DFT results

With rev-vdW-DF2, we obtain for the reaction Ru(CH2CHCHCH2)(PhEt)* → Ru(CH2CHCHCH2)* + PhEt* on Ru(10-15) precovered with 5.9 CO per nm² (1.69 nm² cell, PhEt: ethylbenzene) (remark: the saddle is mainly another motion than the bond's breaking) a length of the breaking Ru-C bond in the transition state of 2.29 Å, a rigid-slab imaginary frequency at the first-order saddle point, given as a positive number of 74 cm⁻¹, a net QTAIM charge on the adsorbate in the transition state of -0.06 e and an E_ZPE(TS) − E_ZPE(IS) of 0.07 eV.